First-principles data

Al₃Pd₂ [P-3m1, No. 164], fixed Al₃Ni₂ cell / BLYP / density of states within about 0.2 eV of the Fermi level: 0.203 states/eV per atom
HfTi4N5 [R-3m], +2% biaxial strain in the (0001) plane / PBE / density of states within about 0.2 eV of the Fermi level: 0.411 states/eV per atom
ZrMoS₄ [P-6m2, No. 187] / LDA (remark: doubtful) / density of states within about 0.2 eV of the Fermi level: 0.190 states/eV per atom
AgCuPdSn [F-43m], on the lattice of AgCuNiSn / PBEsol / density of states within about 0.2 eV of the Fermi level: 0.295 states/eV per atom / mean Fermi velocity: 11.13 10⁵ m/s
TiMoN [P3m1, No. 156] / WC / density of states within about 0.2 eV of the Fermi level: 0.404 states/eV per atom / mean Fermi velocity: 4.897 10⁵ m/s
HfV₃N₄ [Cmmm, No. 65], fixed HfTi₃N₄ cell / LDA / density of states within about 0.2 eV of the Fermi level: 0.809 states/eV per atom / spin polarisation near the Fermi level: 20.48 % / largest spin moment on one atom: 0.463 μB
VSnS₄ [Cmmm, No. 65] / r2SCAN / density of states within about 0.2 eV of the Fermi level: 0.285 states/eV per atom / spin polarisation near the Fermi level: 69.91 % / largest spin moment on one atom: 1.327 μB
In₂NSb [R3m, No. 160] / PBE / density of states within about 0.2 eV of the Fermi level: 0.311 states/eV per atom
AgCuAl2 [Cm], -0.8% uniaxial strain along [001] / PBE / density of states within about 0.2 eV of the Fermi level: 0.323 states/eV per atom / mean Fermi velocity: 9.986 10⁵ m/s / energy relative to the unstrained cell: 0.333 meV/atom / uniaxial stress, positive in tension: -0.830 GPa
Zr3Mo2N5 [R-3m] / WC / density of states within about 0.2 eV of the Fermi level: 0.493 states/eV per atom
delta-tungsten mononitride [P-6m2, No. 187] / PBEsol / density of states within about 0.2 eV of the Fermi level: 0.492 states/eV per atom / mean Fermi velocity: 7.279 10⁵ m/s
ordered Ta₀.₅Nb₀.₅C [R-3m, No. 166], -0.75% strain applied along the [1-100] axis / PBEsol / density of states within about 0.2 eV of the Fermi level: 0.334 states/eV per atom / mean Fermi velocity: 7.552 10⁵ m/s / energy relative to the unstrained cell: 0.991 meV/atom / uniaxial stress, positive in tension: -3.784 GPa
ordered W₀.₆Mo₀.₄N [Cm, No. 8] / LAK / density of states within about 0.2 eV of the Fermi level: 0.497 states/eV per atom
B33 HfPt / rSCAN / density of states within about 0.2 eV of the Fermi level: 0.435 states/eV per atom / mean Fermi velocity: 4.437 10⁵ m/s
Ba2TiTaO6 [P4/mmm] / r2SCAN / density of states within about 0.2 eV of the Fermi level: 0.240 states/eV per atom
PdNi3 [C2/m], +2.4% uniaxial strain along [001] / PW91 / density of states within about 0.2 eV of the Fermi level: 1.665 states/eV per atom / spin polarisation near the Fermi level: -78.39 % / largest spin moment on one atom: 0.764 μB